Simulation summary

Compound; Symmetry; Case; Theory; Remark; Nominal tensile strain at the stress maximum [%]
Al3Pd2; P-3m1; D513 structure, in tension along [0001], other stresses relaxed; PBEsol; not checked against measurements; 17.5
MgO; Fm-3m; in tension along [111], other stresses relaxed; RPBE; "not checked against measurements; in r2SCAN an instability sets in before the peak"; 40
BAs; F-43m; in tension along [110], other stresses relaxed; r²SCAN; not checked against measurements; 25
LiNbO3; R3c; LiNbO3-type structure, in tension along [2-1-13], other stresses relaxed; r²SCAN; not checked against measurements; 8.8
Al3Ru2; I4/mmm; Os2Al3-type structure, in tension along [100], other stresses relaxed; PBEsol; not checked against measurements; 11.2
Si3N4; P6_3/m; β-Si3N4-type structure, in tension along [10-11], other stresses relaxed; r²SCAN; not checked against measurements; 24
AlN; P6_3mc; wurtzite structure, in tension along [10-11], other stresses relaxed; RPBE; not checked against measurements; 19.7
W; Im-3m; in tension along [210], other stresses relaxed; r²SCAN; not checked against measurements; 12.5